Computed values

We ran PBE segregation energy in McLean's isotherm on copper–zirconium alloy (Zr content: 0.067%, grain size: 120 nm, boundary type: Σ5(310)) and found that its residual solute content in the grains is 0.000 at%.
We ran r2SCAN on tetragonal ThIrSi₃ (thorium iridium silicide) [No. 107] and found that its net magnetic moment μ is 0.00 μ_B/atom.
When rhombohedral MgHgO₂ (magnesium mercury oxide) [No. 166] is calculated with DD-r2SCANH with spin-orbit coupling, the offset of the lowest direct gap above the band gap computed with DD-r²SCANH is 0.53 eV.
When orthorhombic AcPtSn intermetallic [No. 62] is calculated with r2SCAN+rVV10, the mass per unit volume is 11.75 g/cc, the formation energy with respect to competing phases is 21 meV/atom, the cohesion energy is 5.55 eV/atom and the total density of states (TDOS) at E_F is 0.74 per eV per atom.
When the (100) surface of InPS4 [I-4] is calculated with r2SCAN+rVV10, the valence band maximum below the vacuum level is 6.60 eV.
When orthorhombic Ba₂LaNbO₅(O₂) [No. 42] (without spin polarization) is calculated with r2SCAN, the mass per unit volume is 6.02 g/cc and the cohesion energy is 6.04 eV/atom.
When β-beryllium is calculated with r2SCAN, the formation energy is 0.10 eV/atom.
We ran r2SCAN+rVV10 on cubic lithium bismuthide and found that its formation energy is -0.62 eV/atom. As measured, Li3Bi (Fm-3m) has a formation enthalpy of -234 kJ/mol.
When orthorhombic Pb₂ZnF₆ (lead zinc fluoride) [No. 64] (element: F, temperature: 800, vacancies: 0) is calculated with PET-MAD corrected by r2SCAN, by classical dynamics (remark: an upper limit), the log₁₀ of the MD-simulated 800 K F self-diffusivity D* (defect-free lattice, DFT-corrected machine-learning potential, may be an upper limit) is -7.29 cm²/s and the log F-ion conductivity (or upper bound) of the defect-free crystal at 800 K is -2.04 log₁₀ of S/cm.
We ran PBEsol on CH₃/I-functionalized Si(111) (CH₃:I = 2:1, ε = +3%) (remark: counted from the hydrogen-terminated face) and found that its additional surface stress is -0.261 N/m.
When AgMgCl3 [R-3] is calculated with r2SCAN, the stabilisation energy of the self-trapped hole relative to the delocalised hole is 0.77 eV, the STH level depth is 1.74 eV and the hole polaron hopping barrier is 0.23 eV.
We ran r2SCAN+D4 on rhombohedral titanium nitride fluoride [No. 166] and found that its formation energy with respect to competing phases is 200 meV/atom.
We ran r2SCAN+rVV10 on La3AsS3 [Pnma] and found that its mass per unit volume is 5.20 g/cc, its formation energy with respect to competing phases is 100 meV/atom and its cohesion energy is 5.82 eV/atom.
We ran r2SCAN on the (0001) surface of CsLaAu4 [P6/mmm] (another cut) and found that its surface energy γ is 0.46 J/m2.
We ran r2SCAN+rVV10 on trigonal TlScSe₂ (thallium scandium selenide) [No. 164] and found that its formation energy is -1.43 eV/atom.
We ran r2SCAN on orthorhombic EuRu₂CP [No. 63] and found that its mass per unit volume is 8.78 g/cc, its formation energy with respect to competing phases is -3 meV/atom, its cohesion energy is 5.78 eV/atom and its total density of states (TDOS) at E_F is 0.74 per eV per atom.
When monoclinic Ga₂ZrTeO₈ [No. 3] is calculated with r2SCAN, the formation energy is -2.13 eV/atom.
When Cu(111), 200 °C, 100 Pa is calculated with PBE (remark: counted from water less hydrogen), the ΔE_O is 0.96 eV.
When orthorhombic CsNa₃BaO₃ (cesium sodium barium oxide) [No. 44] is calculated with r2SCAN, the atomic volume is 19.5 Å3/atom.
When rhombohedral double perovskite Ba₂BiSbO₆ is calculated with HSE06, the theoretical E_gap is 2.85 eV.
When an MgO/NiO/MgO/Ag(100) slab strained 2% in tension is calculated with PBE, the E_vac − E_F is 3.14 eV, the ordering energy E_ord is 214 meV, the film force per unit width is 4.74 N/m and the separation work is 0.419 J/m2.
When monoclinic SrCeTa₂O₈ (strontium cerium tantalum oxide) [No. 5] is calculated with r2SCAN, the mass per unit volume is 7.56 g/cc, the formation energy with respect to competing phases is 75 meV/atom and the cohesion energy is 7.03 eV/atom.
When tetragonal Pt₃Sn intermetallic [No. 139] is calculated with r2SCAN, the mass per unit volume is 17.84 g/cc, the cohesion energy is 5.38 eV/atom and the total density of states (TDOS) at E_F is 0.878 per eV per atom.
When half-Heusler MgPdSb is calculated with r2SCAN, the theoretical E_gap is 0.00 eV.